Simulation summary

niobium tungsten telluride (NbWTe4), 2D slab
functional: GGA-PBE
remark: doubtful: it includes the strain energy of another functional's geometry
formation energy: -0.21 eV/atom

Si3CGe2 (P3m1), neutral C vacancy (4-fold site), 36-atom cell, from the pure elements
functional: rev-vdW-DF2
remark: doubtful: it includes the strain energy of another functional's geometry
E_f: -2.15 eV